Computed values

Q: What does PET-OMat-S (machine-learned potential) give for MoV2 (I41/amd)?
A: The maximum phonon frequency at Γ (simulation cell) is 437.7 cm⁻¹.

Q: What does HSE06 hybrid DFT give for NiPt3Co4 (C222) (remark: doubtful: the cell isn't fully relaxed)?
A: The net magnetic moment μ is 1.29 Bohr magnetons per atom.

Task: estimate the SCAN result for W3Nb2Ta (No. 123).
Answer: atomic volume 16.6 Å3/atom

Task: estimate the LAK result for ZnMg3Se4 (No. 166).
Answer: conduction-band effective mass 0.29 mₑ

Task: estimate the DFT (PBEsol) result for PbK6GeSe6 (No. 8).
Answer: GH 8.81 GPa, VRH Young's modulus 22.51 GPa, maximum phonon frequency at Γ (simulation cell) 288.4 cm⁻¹, ΔH_mix relative to K3GeSe3 (C2/m) and K3PbSe3 (C2/m) -2.782 meV/atom, Poisson's ratio (Hill) 0.278 and longitudinal acoustic velocity (polycrystalline average) 2.820 km s⁻¹

Task: estimate the DFT (PBEsol) result for Ti3CoPt2Ge3 (R32).
Answer: computed energy gap 0.00 eV

Task: estimate the PBEsol0 result for PbRhTa (No. 216) (fixed TaRhSn cell).
Answer: computed min. direct gap 2.864 eV

Task: estimate the r2SCAN meta-GGA result for MoPd8 (I4/mmm).
Answer: atomic volume 14.9 Å3/atom